compound; symmetry; case; method; remark; result
Sn7Y3; No. 65; V_Sn⁰ center (site 1 of 4), 30-atom cell, Y-rich; r2SCAN+D3(BJ)-ATM; -; formation energy E_f -0.54 eV
ReOF2; -; V_F⁰ center (site 2 of 2) in a sheet, 32-atom cell; HSE06; doubtful: a missing or small moment may come from starting with too little spin, or none; computed HOMO-LUMO gap 0.000 eV